First-principles data

crystal  symmetry  theory  result  lab value
cubic Ba2MnTiO6  Fm-3m, no. 225  r²SCAN+U  net magnetization 0.0 μB/atom  -
hexagonal TaWB8  P-6m2, no. 187  r2SCAN meta-GGA  E_f -0.2 eV per atom  -
wolframite-type scandium tantalate  -  r2SCAN meta-GGA  negative of the energy of reaction with solid silicon 0.74 eV per Si atom; first-stage gravimetric Si uptake capacity 17.9 %  -
L-antimony(III) oxyfluoride  -  r²SCAN+rVV10  E_f -1.9 eV per atom  -
LiPuSb  P63/mmc  DFT (PBE)  V/N 24 Å3/atom  -
Ba2UTiO6  I4/mmm  r²SCAN+U  V/N 15 Å3/atom  -
Hg2SnF6  R-3  r2SCAN meta-GGA  clamped-ion permittivity ε∞ computed with the r2SCAN functional 3.08  -
hexagonal V2GeC  P63/mmc, no. 194  r2SCAN meta-GGA  bulk modulus B 196 GPa  bulk modulus 165 GPa (MAX phase)